First-principles data

Crystal  Symmetry  System  Method  Result  experiment
strontium gold phosphide (Sr2AuP)  R-3m  -  PBEsol  longitudinal wave speed cL in a polycrystal 3.286 km s⁻¹; S-wave velocity of the polycrystalline material 1.840 km s⁻¹; elastic Debye temperature θD 196.1 K  -
barium silicide (BaSi2)  P63/mmc  keeping the SrSi2 lattice  HSE06  computed energy gap 0.00 eV  unstrained BaSi2 (orthorhombic): band gap = 1.3 eV (polycrystal, resistivity vs temperature)
LaAgPt2Zn2  Cccm  -  r²SCAN+SOC  formation energy from the elements -0.67 eV atom⁻¹  -
BaSrAg4Ge2Si2  Amm2  -  WC  density of electronic states g(E) within roughly 0.2 eV on either side of the Fermi level 0.333 states/eV per atom  -